DFT results

Calculations on In₄AlGa₅As₈Bi₂ in C2 with r2SCAN yield a volume of 26.8 Å³/atom.

With r²SCAN+D3(BJ), we obtain for AlGa3S4I4 in Cm a theoretical band gap of 1.57 eV.